Computed values

HSE06 run on CsCaBi (P4/nmm, No. 129) finished: net moment = 0.00 μB per atom
r²SCAN run on TlAgTe (P4/nmm, No. 129) finished: net moment = 0.00 μB per atom
PBE run on SmPdHg (P-62m, No. 189) (remark: 4f moments left out) finished: net moment = 0.00 μB per atom
r²SCAN run on Sc5Rh2In4 (Pbam, No. 55) finished: net moment = 0.00 μB per atom
HSE06 run on Li2SrTiO4 (P3121) finished: net moment = 0.00 μB per atom
PBE run on Na2LiCuTe2 (Ibam) finished: net moment = 0.00 μB per atom
r²SCAN+D4 run on C5H8O4Se2 (P1) finished: net moment = 0.00 μB per atom
r²SCAN run on barite (BaSO4) finished: net moment = 0.00 μB per atom
r²SCAN run on Y2O2BrCl (P4mm) finished: net moment = 0.00 μB per atom
r²SCAN+rVV10 run on KInBr3 (P-3, No. 147) finished: net moment = 0.00 μB per atom
r²SCAN run on La3Ni5Zn4 (Cm, No. 8) finished: net moment = 0.00 μB per atom
r²SCAN run on CaLaCrO4 (Aem2) finished: net moment = 0.00 μB per atom